Simulation summary

| crystal | case | functional | remark | result |
|---|---|---|---|---|
| surface-bound CH2CHCH2 on the (111) facet of molybdenum | 1.2 nm² cell | r2SCAN+rVV10//rev-vdW-DF2 | a forced packing, past saturation | E_form per adsorbate (mean, 6.7 nm⁻², reference states CH4(g), H2(g)) 2.82 eV |
| surface-bound NH on the (10-15) facet of ruthenium | 1.35 nm² cell | optB88-vdW//rev-vdW-DF2 | - | E_form per adsorbate (mean, 0.7 nm⁻², reference states NH3(g), H2(g)) -0.66 eV; E_form per adsorbate (mean, 3.0 nm⁻², reference states NH3(g), H2(g)) -0.64 eV; E_form per adsorbate (mean, 5.9 nm⁻², reference states NH3(g), H2(g)) -0.51 eV; E_form per adsorbate (mean, 8.9 nm⁻², reference states NH3(g), H2(g)) -0.34 eV; E_form per adsorbate (mean, 11.8 nm⁻², reference states NH3(g), H2(g)) -0.12 eV; E_form per adsorbate (mean, 14.8 nm⁻², reference states NH3(g), H2(g)) 0.09 eV |
| an adlayer of atomic Ti on Si-terminated C49-TiSi2(021) (axes a < c < b) | 1.36 nm² cell | rev-vdW-DF2 | not checked against measurements; the surface itself rearranges | average formation energy per adsorbate with respect to solid Ti, 5.2 adsorbates/nm² -0.19 eV |